With SevenNet-l3i5 (machine-learned potential), we obtain for a neutral Ag-on-Ca antisite in CaAgAl6 (P4/mmm) (32-atom cell, from the pure elements) an energy of formation of 2.04 eV. With PET-OMat-S (machine-learned potential), we obtain for the point defect Va<sub>Al</sub><sup>0</sup> in tetragonal CrFe<sub>2</sub>Al (P4/mmm) (32-atom supercell, referenced to the pure elements) an energy of formation of 3.03 eV. Calculations on a neutral Sc vacancy in CaScSb (I4/mmm) (30-atom cell, from the pure elements) with DFT-r2SCAN yield an energy of formation of 0.54 eV. Calculations on the point defect Ni<sub>Cu</sub><sup>0</sup> in cubic ZrNi<sub>4</sub>Cu (F-43m) (24-atom supercell, referenced to the pure elements) with DFT-PBEsol yield an energy of formation of 0.18 eV. With DFT-PBEsol, we obtain for the point defect P<sub>As</sub><sup>0</sup> (site 2 of 3) in monoclinic Ga<sub>7</sub>P<sub>3</sub>As<sub>3</sub>Sb (Cm) (42-atom supercell, referenced to the pure elements) (remark: doubtful: it relaxed to a cell whose proportions differ from the given one's by over 8%) an energy of formation of -0.15 eV. Calculations on the point defect Au<sub>Ge</sub><sup>0</sup> (next to 4 Au and 4 Zr) in monoclinic ZrAuGe<sub>2</sub> (C2/m) (32-atom supercell, referenced to the pure elements) with PET-OMat-S (machine-learned potential) yield an energy of formation of 0.47 eV. With DFT-r2SCAN, we obtain for the point defect Va<sub>Ta</sub><sup>0</sup> (next to 6 Co and 6 Ru) in monoclinic Ta<sub>2</sub>NbRu<sub>4</sub>Co<sub>5</sub> (Pm) (24-atom supercell, referenced to the pure elements) an energy of formation of 4.55 eV. With DFT-r2SCAN, we obtain for a neutral Fe-on-Si antisite in Fe6BSi2 (P31m) (27-atom cell, from the pure elements) an energy of formation of 1.57 eV. Calculations on the point defect Va<sub>Al</sub><sup>0</sup> in tetragonal ZnGa<sub>8</sub>Al<sub>2</sub> (P4/mmm) (33-atom supercell, referenced to the pure elements) with DFT-PBEsol (remark: doubtful) yield an energy of formation of 0.17 eV. With PET-OMAD-S (machine-learned potential), we obtain for the point defect Zr<sub>i</sub><sup>0</sup> in tetragonal ZrWO<sub>4</sub> (I4<sub>1</sub>/amd) (24-atom supercell, referenced to the pure elements) (remark: doubtful: a label or description may not fit the structure that was computed) an energy of formation of 0.30 eV. Calculations on a neutral Ba interstitial in BaSi2 (P4332) (24-atom cell, Si-rich) with LAK (remark: doubtful: it includes the strain energy of another functional's geometry) yield an energy of formation of 5.34 eV. With SevenNet-l3i5 (machine-learned potential), we obtain for the point defect Va<sub>Hf</sub><sup>0</sup> in hexagonal HfZrSnN (P-6m2) (32-atom supercell, referenced to the pure elements) an energy of formation of 2.54 eV. Calculations on a neutral H interstitial in TaNb2Mn3 (P4/mmm) (24-atom cell, from the pure elements) with MS1 (remark: doubtful: it includes the strain energy of another functional's geometry) yield an energy of formation of 0.25 eV. With r²SCAN+rVV10, we obtain for a neutral Zr vacancy (14-fold site) in Zr6NiGa2 (P-62m) (27-atom cell, from the pure elements) an energy of formation of 3.00 eV. With MACE-MPA-0+D3(BJ) (machine-learned potential), we obtain for the point defect Zn<sub>Mg</sub><sup>0</sup> (site 2 of 2) in monoclinic Mg<sub>2</sub>Zn<sub>4</sub>S<sub>5</sub>Se (Cm) (36-atom supercell, referenced to the pure elements) an energy of formation of 1.30 eV. Calculations on the point defect Va<sub>F</sub><sup>0</sup> (site 2 of 3) in monoclinic KFeAgF<sub>6</sub> (C2) (27-atom supercell, referenced to the pure elements) with DFT-HSE06 yield an energy of formation of 1.85 eV.